Calculated properties

Task: estimate the r2SCAN meta-GGA result for Pb substituting for Bi in CsBiO2 (C2/c) (1 in 8).
Answer: substitution energy 1.3 eV

Q: What does MACE-MPA-0 (machine-learned potential) give for substitutional P on the S site (next to 3 Bi) in scandium bismuth sulfide ScBiS3 (P21/m) (on 1 of 24 sublattice sites)?
A: The substitution energy is 1.5 eV.

Q: What does HSE06 hybrid DFT give for substitutional Fe on the Ru site (site 2 of 2) in ruthenium silicide Ru2Si (Pnma) (on 1 of 16 sublattice sites) (remark: doubtful: it includes the strain energy of another functional's geometry)?
A: The substitution energy is 0.7 eV.

Task: estimate the r2SCAN meta-GGA result for substitutional In on the vanadium site (6-fold site) in vanadium boride V3B2 (P4/mbm) (on 1 of 18 sublattice sites).
Answer: substitution energy 5.1 eV

Task: estimate the PET-OMat-S (machine-learned potential) result for substitutional Ag on the Rh site in intermetallic IrRhZnAl (F-43m) (on 1 of 8 sublattice sites).
Answer: substitution energy 1.2 eV

Q: What does r2SCAN meta-GGA give for substitutional Si on the Ga site (next to 4 Sb) in InGa3P2Sb2 (P-4m2) (on 1 of 12 sublattice sites) (remark: doubtful)?
A: The substitution energy is 1.4 eV.

Task: estimate the r2SCAN meta-GGA result for substitutional Cr on the Mo site in D019 MoIr3 (on 1 of 6 sublattice sites).
Answer: substitution energy 0.9 eV

Task: estimate the HSE06 hybrid DFT result for substitutional As on the Au site in beta-Ti3Au (Pm-3n) (on 1 of 8 sublattice sites) (remark: doubtful: it includes the strain energy of another functional's geometry).
Answer: substitution energy -1.0 eV

Task: estimate the r2SCAN+SOC result for Ta substituting for Cd in stannite Cu2CdGeSe4 (I-42m) (1 in 4).
Answer: substitution energy 1.5 eV

Q: What does r2SCAN+SOC give for substitutional Tl on the Al site (next to 5 Al) in intermetallic BaRhAl6 (P4/mmm) (on 1 of 24 sublattice sites)?
A: The substitution energy is 0.0 eV.

Task: estimate the optB88-vdW result for substitutional Nb on the Ti site in ZrTiSi2O8 (Cm) (on 1 of 4 sublattice sites) (remark: doubtful: it includes the strain energy of another functional's geometry).
Answer: substitution energy 2.1 eV

Q: What does TM give for substitutional Sr on the La site in lanthanum cobalt silicide LaCoSi3 (I4mm) (on 1 of 5 sublattice sites) (remark: doubtful: it includes the strain energy of another functional's geometry)?
A: The substitution energy is 1.4 eV.